DFT results

* zinc-blende SnC (F-43m), neutral C vacancy, 32-atom cell: r²SCAN (remark: doubtful: the moment doesn't fit the electron count, so bands are partly filled on this k-mesh) net spin magnetization integrated over the cell 0.666 μB, highest spin moment of any atom 0.053 μB
* delafossite copper indium oxide (R-3m), Ca on the In site, 1 in 7: r2SCAN-L net spin magnetization integrated over the cell 1 μB, highest spin moment of any atom 0.129 μB